Simulation summary

the transition state for the gas-phase addition reaction MoO2Br2 + H2S → MoO(OH)(SH)Br2 (on the S = 0 spin surface) was studied in ωB97X-D3(BJ), where its H-S distance (breaking bond) equals 1.63 angstrom, its H-S Mayer bond order (breaking bond) equals 0.51, its incipient Mo–S bond distance equals 2.59 angstrom, its Mayer bond order of the developing molybdenum–sulfur bond equals 0.78, its incipient H–O bond distance equals 1.22 angstrom and its Mayer bond order of the developing hydrogen–oxygen bond equals 0.42.